Computed values

formula  space group  method  remark  mixing enthalpy with respect to P6/mmm WO₃ and P6/mmm WS₃ [meV per atom]
WSO₂  Cmmm  DFT-r2SCAN  doubtful: the cell and its end members may not have kept one structure  248.4
W3S7O2  Cmmm  DFT-PBEsol  doubtful: the cell and its end members may not have kept one structure  224.0